Calculated properties

| formula | space group | system | method | result |
|---|---|---|---|---|
| Pt2GeSi | No. 51 | - | DFT-PBE | lattice constant a 4.973 Å; lattice constant b 4.978 Å; lattice constant c 5.051 Å; density 13.04 g/cm³; mean distance to the nearest neighbour 2.501 Å |
| Zn2Hg2SeTe3 | No. 6 | (001) in-plane biaxial strain of -2% | DFT-PBE | lattice constant a 7.567 Å; lattice constant b 4.360 Å; lattice constant c 15.01 Å; density 6.761 g/cm³; mean distance to the nearest neighbour 2.642 Å; shortest distance from Zn to its first shell of neighbours 2.477 Å |
| PtNi3Si4 | No. 6 | +2.4% uniaxial strain parallel to [001] | DFT (r2SCAN) | lattice constant a 5.226 Å; lattice constant b 3.363 Å; lattice constant c 5.842 Å; density 7.820 g/cm³; mean distance to the nearest neighbour 2.308 Å; shortest distance from Si to its first shell of neighbours 2.246 Å |
| SnCd2MgO4 | No. 38 | -2% uniaxial strain parallel to [010] | r2SCAN+D3(BJ) | lattice constant a 3.739 Å; lattice constant b 6.755 Å; lattice constant c 9.302 Å; density 6.105 g/cm³; mean distance to the nearest neighbour 2.046 Å; shortest distance from Mg to its first shell of neighbours 1.939 Å |